First-principles data

With r2SCAN, we obtain for orthorhombic BaPd3Si (Imma) an elastic stiffness constant C44 of 31.6 GPa, an elastic stiffness constant C55 of 49.0 GPa and an elastic stiffness constant C66 of 21.8 GPa.
Calculations on Mo2CrPd8 (C2/m) with r2SCAN yield an elastic stiffness constant C11 of 302 GPa, an elastic stiffness constant C12 of 162 GPa, an elastic stiffness constant C13 of 112 GPa, an elastic stiffness constant C22 of 256 GPa, an elastic stiffness constant C23 of 162 GPa and an elastic stiffness constant C33 of 302 GPa.
Calculations on tetragonal Ba2CaO2F2 (I4/mmm) with r2SCAN yield an elastic stiffness constant C11 of 142 GPa, an elastic stiffness constant C12 of 29.1 GPa, an elastic stiffness constant C13 of 33.8 GPa, an elastic stiffness constant C33 of 143 GPa, an elastic stiffness constant C44 of 13.5 GPa and an elastic stiffness constant C66 of 41.8 GPa.
Calculations on triclinic C3H6LiO7P (P-1) with r2SCAN+rVV10 yield an elastic stiffness constant C44 of 11.0 GPa, an elastic stiffness constant C55 of 16.9 GPa, an elastic stiffness constant C66 of 15.1 GPa, an elastic stiffness constant C14 of -1.8 GPa, an elastic stiffness constant C15 of 1.2 GPa and an elastic stiffness constant C16 of 0.8 GPa.
With r2SCAN, we obtain for triclinic Hf13S24 (P-1) an elastic stiffness constant C44 of 41.9 GPa, an elastic stiffness constant C55 of 39.5 GPa, an elastic stiffness constant C66 of 40.4 GPa, an elastic stiffness constant C14 of -5.8 GPa, an elastic stiffness constant C15 of 16.4 GPa and an elastic stiffness constant C16 of -22.8 GPa.
With r2SCAN+rVV10, we obtain for C6H7ClN2O2 (P-1) an elastic stiffness constant C24 of 0.5 GPa, an elastic stiffness constant C25 of 0.8 GPa, an elastic stiffness constant C26 of -0.8 GPa, an elastic stiffness constant C34 of -19.9 GPa, an elastic stiffness constant C35 of 6.7 GPa and an elastic stiffness constant C36 of -3.1 GPa.
Calculations on orthorhombic Ta2Nb3Mo3 (Immm) with r2SCAN yield an elastic stiffness constant C11 of 353 GPa, an elastic stiffness constant C12 of 145 GPa, an elastic stiffness constant C13 of 146 GPa, an elastic stiffness constant C22 of 287 GPa, an elastic stiffness constant C23 of 187 GPa and an elastic stiffness constant C33 of 336 GPa.
Calculations on quadruple perovskite BiCu3Cr4O12 (Im-3) with r2SCAN+U yield an elastic stiffness constant C11 of 403 GPa, an elastic stiffness constant C12 of 136 GPa and an elastic stiffness constant C44 of 109 GPa.
With r2SCAN, we obtain for monoclinic Sc6AsSe5 (C2/m) an elastic stiffness constant C46 of 22.7 GPa.
With r2SCAN, we obtain for cubic Co24Ni5 (I-43m) an elastic stiffness constant C11 of 343 GPa, an elastic stiffness constant C12 of 146 GPa and an elastic stiffness constant C44 of 43.5 GPa.
With r2SCAN, we obtain for monoclinic MnCu6Zn (C2/m) an elastic stiffness constant C11 of 220 GPa, an elastic stiffness constant C12 of 125 GPa, an elastic stiffness constant C13 of 84.3 GPa, an elastic stiffness constant C22 of 180 GPa, an elastic stiffness constant C23 of 125 GPa and an elastic stiffness constant C33 of 221 GPa.
With r2SCAN, we obtain for Zr3AlCN (P-3m1) an elastic stiffness constant C11 of 319 GPa, an elastic stiffness constant C12 of 80.2 GPa, an elastic stiffness constant C13 of 95.0 GPa, an elastic stiffness constant C33 of 273 GPa, an elastic stiffness constant C44 of 117 GPa and an elastic stiffness constant C14 of 2.6 GPa.